r2SCAN+rVV10 with HSE06 band edges gives F-43m TiPtSn(110) on F-43m GaSb(110) a valence band discontinuity ΔEv (positive if higher in the film) of 0.0471 eV and a conduction band discontinuity ΔEc (positive if higher in the film) of 0.638 eV.
r2SCAN+rVV10 gives cubic V(110)/orthorhombic SiS2(110) (remark: this method failed a lab check: work of separation) a work of separation W_sep of 2.25 J m⁻².
r²SCAN gives the Cu6Ge2Y (112) surface (P4/mmm) an electron work function of 4.47 eV.
r2SCAN+rVV10 gives cubic AgCl(110)/hexagonal AlN(11-20) a work of separation W_sep of 1.30 J m⁻², a minimum distance across the interface d_min of 2.17 Å and an interfacial dipole shift of -0.483 eV.
r2SCAN+rVV10 predicts that cubic SnF3(110)/hexagonal WSe2(0001) has a work of separation W_sep of 0.209 J m⁻², a minimum distance across the interface d_min of 3.04 Å and an interfacial dipole shift of 0.209 eV.
r2SCAN+rVV10 gives cubic Al(111)/hexagonal NiSb(0001), fit 4 a minimum distance across the interface d_min of 2.27 Å and a work function difference (film minus the substrate) of -0.319 eV.
r2SCAN+rVV10 predicts that rhombohedral Ti5Al2C3(0001)/cubic Ti3InN(111) has a work of separation W_sep of 4.90 J m⁻², a minimum distance across the interface d_min of 2.12 Å and a work function difference (film minus the substrate) of 0.00667 eV.
r²SCAN predicts that Pt3Ni on amorphous Al2O3 (remark: a learned potential made the glass) has a separated-electrode WF of 5.27 eV and a work per unit area to separate the interface without relaxation of 1.39 J m⁻².